First-principles data

At the GGA-PBE level, tr6-calcium digermanide shows an atomic volume of 24.0 Å^3/atom.

According to PW91, Pb2TiNbO6 (P4/mmm) (-4.5% uniaxial strain along [110]) (remark: doubtful) has a ΔE vs. the undeformed cell of 15.09 meV/atom.